Simulation summary

hydroxylated (-111) surface of monoclinic HfO2 with 2.3 terminal and 2.3 bridging OH groups per nm², surface Hf atom (bonded to 6 O, and to O of the adsorbate; 1.6 Å below the adsorbate-free surface's top heavy atom; one of 2 alike) beside the adsorbed product of the step O-H* + Hf(OiPr)4 → O-Hf(OiPr)3* + iPrOH, coverage 0.76 per nm² by r2SCAN+rVV10 (remark: the product may have lower forms) → shortest bond length Hf-O 2.02 Å, longest bond length Hf-O 2.22 Å, bond length Hf-O (to the adsorbate) 2.18 Å